Simulation summary

one Ar atom on free-standing monolayer 1H-WSe2 with two Se vacancies, one in each face and as close as they can be, in its physisorption well
functional: r2SCAN+rVV10
net spin moment: 0.00 μB

clean Cu(100), reaction NH3 → NH2* + H* (dissociative adsorption), slab model with a 1.01 nm² lateral cell
functional: transition-state theory on r2SCAN+rVV10
remark: this method missed its lab check on barriers
log10 of the rate constant of crossing the barrier in s⁻¹ (from the adsorbed state, 400 °C): 3.0

a-InZnO (In:Zn = 2:1), In atom (bonded to 5 O; to 6 O without the defect; 2.35 Å from the defect) at an O vacancy (charge +2; the missing O was bonded to 4 In; nearest metals In at 2.3 Å, In at 2.4 Å, In at 2.5 Å, In at 2.8 Å and Zn at 3.4 Å)
functional: r²SCAN
remark: such values missed their lab check, which had only other elements; a learned potential made the glass
quadrupole coupling C_Q of ¹¹⁵In: -204 MHz
field-gradient asymmetry η: 0.39

amorphous InGaZnO4 surface with OH at an areal density of 6.9 nm⁻², Mo atom (in F4HMoO; bonded to 4 F and O, and to 2 O of the surface) of the adsorbed product of the step O-MoF5* + H2O → O-MoF4(OH)* + HF (earlier: MoF6 binds at O-H and loses F as HF), areal coverage of 0.86 per square nanometer
functional: r2SCAN+rVV10
remark: one small patch, and a learned potential made the glass; the surface is metastable, as it has a lower form; the product may have lower forms
shortest bond length Mo-F: 1.88 Å
longest bond length Mo-F: 1.94 Å
bond length Mo-O: 2.11 Å
shortest bond length Mo-O (to the surface): 1.78 Å
longest bond length Mo-O (to the surface): 2.04 Å
height above the adsorbate-free surface's top heavy atom: 0.0 Å

sapphire (Al2O3), substitutional Ca on the Al site (Ca_{Al}), charge +2, spin 3/2, about C3 symmetry, nucleus: O with 4 Al at 1.88 to 2.13 Å and 1 O at 2.14 Å, with the most spin, mean of 3 alike
functional: DD-PBE0 on HSE06 geometries
remark: the ground state is unsure
isotropic ¹⁷O hyperfine coupling a: -21.2 MHz
axial ¹⁷O hyperfine coupling b (A∥ = a + 2b): -26.7 MHz
quadrupole coupling eQVzz/h of ¹⁷O: -8.61 MHz
net spin on the atom (in its Voronoi cell): 0.485 electrons

In on Hf's site near the interface of amorphous HfO2 on amorphous InGa3Zn2O8, 1.4 Å into the amorphous HfO2 from interface 2, at a site bonded to 6 O
functional: TASK
remark: one site in one model; involves a charge at which the stack's own anions bond to each other; not converged with the cell's size; the same calculation in HSE06 missed its lab check
effective correlation energy U (charge 0): -0.06 eV

formation of [WO2(C2HO4)(C2O4)(H2O)]⁻ and H2O from [WO2(C2O4)(OH)(H2O)]⁻ and C2H2O4 in aqueous media, ligand, in any protonation state: oxalate
functional: ωB97M-V/SMD//B3LYP-D4 with no outer waters
remark: not checked against measurements, and ωB97M-V/SMD's mean absolute error on binding constants is 9.3 log units
log10 of the equilibrium constant at 25 °C: -2.5
standard Gibbs energy of reaction at 25 °C: 14.0 kJ/mol

SiH2Cl2 adsorbed on bare Ru(10-10), coverage 1.09 per nm², intact
functional: r2SCAN+rVV10
remark: at best metastable, as a reacted form is lower in r2SCAN+rVV10
deformation energy of the surface: 0.03 eV
deformation energy of the adsorbate: 0.03 eV
interaction energy of the deformed adsorbate and surface: -1.17 eV
nonlocal dispersion term of the adsorption energy: -0.45 eV
zero-point energy change on adsorption: 0.01 eV
highest harmonic wavenumber of the adsorbate: 2266 cm-1

isolated Sn atom on a single MoSe2 layer, prior to any reaction with the substrate
functional: HSE06+D3(BJ)//r2SCAN+rVV10
remark: the same calculation in r2SCAN+rVV10 missed its lab check
binding energy against the free atom (positive if bound): 1.32 eV

reactant complex of the gas-phase protolysis ScCp2Cl + HCOOH → Sc(HCOO)Cp2 + HCl, calculated as a singlet
functional: ωB97X-D3(BJ)
Sc-Cl distance (bond that the reaction breaks): 2.48 Å
Sc-Cl Mayer bond order (bond that the reaction breaks): 0.76
H-O distance (bond that the reaction breaks): 1.02 Å
H-O Mayer bond order (bond that the reaction breaks): 0.81
Sc-O distance (bond that the reaction forms): 2.22 Å
Sc-O Mayer bond order (bond that the reaction forms): 0.32

GaAs, substitutional Cu on the Ga site adjacent to interstitial Li (Cu_{Ga}–Li_{i}), trigonal C_3v center, charge q = -1
functional: PBEsol at r2SCAN's lattice
bond length Li-Cu (at the defect, 64-site cell, one k-point): 2.395 Å

Si, Au at a substitutional site adjacent to interstitial Cr (Au_{Si}–Cr_{i}), charge-state-specific ground-state geometry
functional: HSE06
transition level above valence band (0/-1): 1.03 eV
pressure coefficient of the transition level's height above the valence band (0/-1): 3 meV/GPa
pressure coefficient of the transition level's depth below the conduction band (0/-1): -21 meV/GPa